Calculated properties

We ran r2SCAN on TiIr₂Ga [I4/mmm, No. 139] and found that its basal-plane ρλ is 76.19 10⁻¹⁶ Ω m² and its c-axis resistivity scaling figure of merit (ρ0λ) is 5.505 10⁻¹⁶ Ω m².
When HfRu₂Ti [P4/mmm, No. 123] (with the lattice vectors of HfRu₂In) is calculated with PBEsol, the basal-plane ρλ is 18.53 10⁻¹⁶ Ω m² and the c-axis resistivity scaling figure of merit (ρ0λ) is 19.23 10⁻¹⁶ Ω m².
We ran r²SCAN+D3(BJ) on hcp zinc (initial structure: hcp) and found that its basal-plane ρλ is 10.69 10⁻¹⁶ Ω m² and its c-axis resistivity scaling figure of merit (ρ0λ) is 7.547 10⁻¹⁶ Ω m².
When BaRh₂As [R-3m, No. 166] (with the lattice vectors of BaRh₂Sb) is calculated with PBEsol, the basal-plane ρλ is 17.43 10⁻¹⁶ Ω m².
We ran r2SCAN on Zr₂GaN [R-3m, No. 166] (with the lattice vectors of Ti₂GaN) and found that its basal-plane ρλ is 13.76 10⁻¹⁶ Ω m² and its c-axis resistivity scaling figure of merit (ρ0λ) is 15.07 10⁻¹⁶ Ω m².
We ran PBEsol on PtGeSi [P4/nmm] and found that its basal-plane ρλ is 12.94 10⁻¹⁶ Ω m², its c-axis resistivity scaling figure of merit (ρ0λ) is 11.11 10⁻¹⁶ Ω m², its Hill-averaged Poisson ratio is 0.447, its longitudinal sound velocity vl (polycrystalline) is 4.121 km s⁻¹, its S-wave velocity of the polycrystalline material is 1.273 km s⁻¹ and its θD from the mean sound velocity is 168.0 K.
When Sc2TeSe [P-6m2] (+4.5% uniaxial strain along [0001], other dimensions held) is calculated with r2SCAN, the basal-plane ρλ is 24.29 10⁻¹⁶ Ω m², the c-axis resistivity scaling figure of merit (ρ0λ) is 17.64 10⁻¹⁶ Ω m², the total energy per atom referenced to zero strain is 18.92 meV per atom and the uniaxial stress σ (positive in tension) is 5.561 GPa.
When V2AuCu [P4/mmm] is calculated with r2SCAN, the basal-plane ρλ is 5.942 10⁻¹⁶ Ω m² and the c-axis resistivity scaling figure of merit (ρ0λ) is 15.78 10⁻¹⁶ Ω m².
When SrRuGa3 [I4mm] is calculated with PBEsol, the basal-plane ρλ is 12.36 10⁻¹⁶ Ω m², the c-axis resistivity scaling figure of merit (ρ0λ) is 26.14 10⁻¹⁶ Ω m², the Hill-averaged Poisson ratio is 0.327, the longitudinal sound velocity vl (polycrystalline) is 3.985 km s⁻¹, the S-wave velocity of the polycrystalline material is 2.021 km s⁻¹ and the θD from the mean sound velocity is 248.7 K.
We ran r2SCAN on hcp magnesium [P6₃/mmc, No. 194] and found that its basal-plane ρλ is 10.74 10⁻¹⁶ Ω m² and its c-axis resistivity scaling figure of merit (ρ0λ) is 9.734 10⁻¹⁶ Ω m².
When RhCuAl₄ [P3m1, No. 156] is calculated with PBEsol, the basal-plane ρλ is 9.957 10⁻¹⁶ Ω m², the c-axis resistivity scaling figure of merit (ρ0λ) is 9.590 10⁻¹⁶ Ω m², the Hill-averaged Poisson ratio is 0.277, the longitudinal sound velocity vl (polycrystalline) is 6.047 km s⁻¹, the S-wave velocity of the polycrystalline material is 3.358 km s⁻¹ and the θD from the mean sound velocity is 454.6 K.
We ran r2SCAN on La2SbSe [P4/mmm] and found that its basal-plane ρλ is 22.84 10⁻¹⁶ Ω m² and its c-axis resistivity scaling figure of merit (ρ0λ) is 21.62 10⁻¹⁶ Ω m².
We ran PBEsol on Y₃AgZn₂ [P4/mmm, No. 123] and found that its basal-plane ρλ is 16.07 10⁻¹⁶ Ω m², its c-axis resistivity scaling figure of merit (ρ0λ) is 20.20 10⁻¹⁶ Ω m², its Hill-averaged Poisson ratio is 0.291, its longitudinal sound velocity vl (polycrystalline) is 4.248 km s⁻¹, its S-wave velocity of the polycrystalline material is 2.305 km s⁻¹ and its θD from the mean sound velocity is 272.7 K.
We ran PBEsol on Y₂CoCuC [P4/mmm, No. 123] and found that its basal-plane ρλ is 19.70 10⁻¹⁶ Ω m², its c-axis resistivity scaling figure of merit (ρ0λ) is 10.95 10⁻¹⁶ Ω m², its Hill-averaged Poisson ratio is 0.279, its longitudinal sound velocity vl (polycrystalline) is 5.722 km s⁻¹, its S-wave velocity of the polycrystalline material is 3.170 km s⁻¹ and its θD from the mean sound velocity is 408.9 K.
We ran r2SCAN on Y2SiSe [R-3m] and found that its basal-plane ρλ is 55.63 10⁻¹⁶ Ω m² and its c-axis resistivity scaling figure of merit (ρ0λ) is 72.88 10⁻¹⁶ Ω m².
When YAuP₂ [I-4m2, No. 119] (with the lattice vectors of YNiP₂) is calculated with SOGGA11, the basal-plane ρλ is 25.18 10⁻¹⁶ Ω m² and the c-axis resistivity scaling figure of merit (ρ0λ) is 34.14 10⁻¹⁶ Ω m².